DFT results

We ran r2SCAN+D3(BJ) on ordered ZrS0.5SeTe0.5 in P3m1, #156 and found that its formation enthalpy is -1.5 eV/atom. When Bi3 Sn1 in R-3m, #166 is calculated with DFT (PBEsol), the formation enthalpy is 0.0 eV/atom. We ran LAK on O1 Zn1 in P63mc, #186 (remark: doubtful: it includes the strain energy of another functional's geometry) and found that its formation enthalpy is -1.8 eV/atom. Measurements on O1 Zn1 (wurtzite, P63mc) find a formation enthalpy of -350.5 kJ/mol (298.15 K). We ran DFT-LDA on AgLi4NBr2 in R-3m (remark: doubtful: it includes the strain energy of another functional's geometry) and found that its formation enthalpy is -0.8 eV/atom. We ran r2SCAN meta-GGA on Ge2 La1 Mg1 Zn2 in P-3m1, #164 and found that its formation enthalpy is -0.5 eV/atom. When C1 Si1 Sn1 Zr1 in P3m1, #156 is calculated with LAK (remark: doubtful: it includes the strain energy of another functional's geometry), the formation enthalpy is 0.5 eV/atom. When Ca2 Ga1 Sn1 in Amm2, #38 is calculated with HSE06 hybrid DFT (remark: doubtful: it includes the strain energy of another functional's geometry), the formation enthalpy is -0.6 eV/atom. We ran DFT (PBEsol) on Al1 Na1 Si1 in P-6m2, #187 and found that its formation enthalpy is 0.1 eV/atom. When Cl6 Rb2 Zr1 in P-3m1, #164 is calculated with DFT (PBEsol), the formation enthalpy is -2.0 eV/atom. When Co1 Ir1 V1 in P63/mmc, #194 is calculated with MS2 (remark: doubtful: it includes the strain energy of another functional's geometry), the formation enthalpy is -0.4 eV/atom. We ran r2SCAN+D3(BJ) on MoW2N3 in Cm and found that its formation enthalpy is -0.3 eV/atom. We ran rVV10 on O3 Pt1 Te1 in P21/m, #11 and found that its formation enthalpy is -0.8 eV/atom. When Sc2InF7 in Cmmm is calculated with r2SCAN+SOC, the formation enthalpy is -3.8 eV/atom. We ran WC on ordered CaSe0.2S0.6Te0.2 in Cm, #8 (remark: doubtful: it includes the strain energy of another functional's geometry) and found that its formation enthalpy is -2.0 eV/atom. When Cu2 S1 Se1 Sn1 Te1 in P21, #4 is calculated with MACE-MPA-0 (machine-learned potential), the formation enthalpy is -0.2 eV/atom. We ran r2SCAN+SOC on LaCuAl5 in P4/mmm and found that its formation enthalpy is -0.2 eV/atom.